Calculated properties

| Crystal | Case | Theory | Remark | Result |
|---|---|---|---|---|
| a-InZnO (In:Zn = 1:5) | Zn atom (neighbours O at 1.95, 1.95 and 2.02 Å; H at 1.68 Å; nearest metal Zn at 3.02 Å; 1.68 Å from the defect) at an O vacancy holding two H (charge 0; as two H on metals; the missing O was bonded to 2 In and 2 Zn; nearest metals Zn at 1.9 Å, In at 2.2 Å, In at 2.5 Å, Zn at 2.7 Å and Zn at 3.6 Å) | HSE06 on r2SCAN geometries | such values missed their lab check; a learned potential made the glass; the sign means little, as η is near 1 | ⁶⁷Zn NMR quadrupolar coupling parameter C_Q 11.5 MHz; asymmetry parameter η of the electric field gradient tensor 0.97 |
| amorphous InGaZnO_x (In/Ga/Zn molar ratio 2/1/3) | Zn atom (bonded to 4 O; 3.22 Å from the defect) at an O vacancy holding one H (charge -1; as H on metal; the missing O was bonded to 1 In, 1 Ga and 1 Zn; nearest metals Zn at 1.7 Å, Ga at 1.7 Å, In at 2.3 Å, In at 2.8 Å and Zn at 3.2 Å) | LAK on r2SCAN geometries | such values missed their lab check; a learned potential made the glass; it may ionize in a larger cell; metals trap two of the electrons, and in HSE06 such forms are almost never as stable as charge +1 | ⁶⁷Zn NMR quadrupolar coupling parameter C_Q -10.0 MHz |
| a-GaZnO (Ga:Zn = 1:2) | Zn atom (bonded to 2 O; to 3 O without the defect; 1.44 Å from the defect) at an O vacancy (charge 0; the missing O was bonded to 4 Zn; nearest metals Zn at 1.4 Å, Zn at 1.4 Å, Zn at 1.7 Å, Zn at 3.1 Å and Zn at 3.4 Å) | HSE06 on r2SCAN geometries | such values missed their lab check; a learned potential made the glass | ⁶⁷Zn NMR quadrupolar coupling parameter C_Q 41.1 MHz |
| amorphous InGaZnO_x (In/Ga/Zn molar ratio 1/1/4) | Zn atom (bonded to 5 O; 3.67 Å from the defect) at an O vacancy (charge 0; the missing O was bonded to 1 Ga and 2 Zn; nearest metals Ga at 1.5 Å, Zn at 1.7 Å, Zn at 2.2 Å, Zn at 3.1 Å and Zn at 3.2 Å) | LAK on r2SCAN geometries | such values missed their lab check; a learned potential made the glass | ⁶⁷Zn NMR quadrupolar coupling parameter C_Q -21.5 MHz |
| amorphous Ga-Zn oxide (Ga:Zn = 1:1) | Zn atom (bonded to 4 O; 3.90 Å from the defect) at an O vacancy (charge +2; the missing O was bonded to 2 Ga and 1 Zn; nearest metals Zn at 1.5 Å, Ga at 2.1 Å, Ga at 2.9 Å, Zn at 3.1 Å and Ga at 3.3 Å) | HSE06 on r2SCAN geometries | such values missed their lab check; a learned potential made the glass; includes a lasting rearrangement of the glass | ⁶⁷Zn NMR quadrupolar coupling parameter C_Q 36.9 MHz |
| amorphous In-Zn oxide (In:Zn = 1:1) | Zn atom (bonded to 4 O at 1.96 to 2.08 Å), defect-free, quenched sample 5 | r2SCAN meta-GGA | such values missed their lab check; a learned potential made the glass | ⁶⁷Zn NMR quadrupolar coupling parameter C_Q -15.5 MHz; asymmetry parameter η of the electric field gradient tensor 0.65 |
| amorphous In-Zn oxide (In:Zn = 1:2) | Zn atom (bonded to 4 O; 2.46 Å from the defect) at an O vacancy holding two H (charge +2; as one H on metal and a hydroxyl; the missing O was bonded to 2 In and 1 Zn; nearest metals Zn at 1.9 Å, In at 2.0 Å, In at 2.0 Å, In at 3.2 Å and Zn at 3.9 Å) | r2SCAN meta-GGA | such values missed their lab check; a learned potential made the glass | ⁶⁷Zn NMR quadrupolar coupling parameter C_Q -22.4 MHz; asymmetry parameter η of the electric field gradient tensor 0.41 |
| a-InZnO (In:Zn = 2:1) | Zn atom (bonded to 5 O; 3.85 Å from the defect) at interstitial H (charge +1; as a hydroxyl; nearest metals Zn at 2.4 Å, In at 2.6 Å, In at 2.8 Å, In at 2.8 Å and In at 3.4 Å) | HSE06 on r2SCAN geometries | such values missed their lab check; a learned potential made the glass; includes a lasting rearrangement of the glass | ⁶⁷Zn NMR quadrupolar coupling parameter C_Q -16.1 MHz |
| amorphous Ga-Zn oxide (Ga:Zn = 1:5) | Zn atom (bonded to 5 O at 1.98 to 2.30 Å), defect-free, quenched sample 3 | r2SCAN meta-GGA | such values missed their lab check; a learned potential made the glass; the sign means little, as η is near 1 | ⁶⁷Zn NMR quadrupolar coupling parameter C_Q -12.5 MHz; asymmetry parameter η of the electric field gradient tensor 0.91 |
| amorphous In-Ga-Zn oxide (In:Ga:Zn = 1:3:6) | Zn atom (bonded to 3 O; to 4 O without the defect; 1.70 Å from the defect) at an O vacancy with one H 2.3 Å away (charge -1; as H on metal; the missing O was bonded to 1 Ga and 3 Zn; the metals nearest to the vacant site are Ga at 1.5 Å, Zn at 1.7 Å, Zn at 1.7 Å, Zn at 2.6 Å and In at 3.4 Å) | r2SCAN meta-GGA | such values missed their lab check; a learned potential made the glass; metals trap two of the electrons, and in HSE06 such forms are almost never as stable as charge +1 | ⁶⁷Zn NMR quadrupolar coupling parameter C_Q 12.8 MHz; asymmetry parameter η of the electric field gradient tensor 0.71 |
| amorphous InGaZnO4 (cooled at 270 K/ps) | Zn atom (with a share of the trapped electrons; neighbours O at 1.91 and 1.93 Å; nearest metal In at 2.61 Å; 1.48 Å from the defect) at an O vacancy with one H 3.6 Å away (charge -1; as H on metal; the missing O was bonded to 2 In and 1 Ga; the metals nearest to the vacant site are Zn at 1.5 Å, In at 1.9 Å, Zn at 2.1 Å, Zn at 2.6 Å and Ga at 3.0 Å) | HSE06 on r2SCAN geometries | such values missed their lab check; a learned potential made the glass; metals trap two of the electrons, and in HSE06 such forms are almost never as stable as charge +1; includes a lasting rearrangement of the glass | ⁶⁷Zn NMR quadrupolar coupling parameter C_Q 44.3 MHz; asymmetry parameter η of the electric field gradient tensor 0.27 |
| amorphous InGaZnO_x (In/Ga/Zn molar ratio 2/3/1) | Zn atom (with a share of the trapped electrons; neighbours O at 2.04, 2.05 and 2.29 Å; nearest metal Ga at 2.54 Å; 1.56 Å from the defect) at an O vacancy with one H 2.5 Å away (charge -1; as H on metal; the missing O was bonded to 2 Ga and 1 Zn; the metals nearest to the vacant site are Ga at 1.4 Å, Zn at 1.6 Å, Ga at 2.9 Å, Ga at 3.4 Å and Zn at 3.4 Å) | HSE06 on r2SCAN geometries | such values missed their lab check; a learned potential made the glass; metals trap two of the electrons, and in HSE06 such forms are almost never as stable as charge +1 | ⁶⁷Zn NMR quadrupolar coupling parameter C_Q 23.5 MHz; asymmetry parameter η of the electric field gradient tensor 0.40 |
| a-GaZnO (Ga:Zn = 2:1) | Zn atom (bonded to 3 O; to 4 O without the defect; 2.36 Å from the defect) at interstitial H (charge -1; as H on metal; nearest metals Ga at 1.5 Å, Zn at 2.4 Å, Ga at 2.5 Å, Ga at 2.9 Å and Ga at 3.3 Å) | LAK on r2SCAN geometries | such values missed their lab check; a learned potential made the glass; usually not the lowest form at this charge | ⁶⁷Zn NMR quadrupolar coupling parameter C_Q 56.6 MHz |
| amorphous InGaZnO_x (In/Ga/Zn molar ratio 2/1/2) | Zn atom (bonded to 5 O; 1.92 Å from the defect) at an O vacancy (charge +2; the missing O was bonded to 2 In, 1 Ga and 1 Zn; nearest metals Ga at 1.6 Å, Zn at 1.9 Å, In at 2.5 Å, In at 2.7 Å and In at 3.3 Å) | HSE06 on r2SCAN geometries | such values missed their lab check; a learned potential made the glass; includes a lasting rearrangement of the glass | ⁶⁷Zn NMR quadrupolar coupling parameter C_Q -6.4 MHz |
| amorphous In-Ga-Zn oxide (In:Ga:Zn = 3:2:1) | Zn atom (bonded to 4 O at 1.93 to 2.06 Å), defect-free, quenched sample 8 | r2SCAN meta-GGA | such values missed their lab check; a learned potential made the glass | ⁶⁷Zn NMR quadrupolar coupling parameter C_Q -19.9 MHz; asymmetry parameter η of the electric field gradient tensor 0.52 |
| amorphous InGaZnO_x (In/Ga/Zn molar ratio 1/3/2) | Zn atom (bonded to 3 O; 3.19 Å from the defect) at an O vacancy (charge 0; the missing O was bonded to 2 In, 1 Ga and 1 Zn; nearest metals In at 1.8 Å, Zn at 1.9 Å, In at 2.3 Å, Zn at 3.2 Å and Ga at 3.2 Å) | LAK on r2SCAN geometries | such values missed their lab check; a learned potential made the glass; includes a lasting rearrangement of the glass; the sign means little, as η is near 1 | ⁶⁷Zn NMR quadrupolar coupling parameter C_Q 48.3 MHz |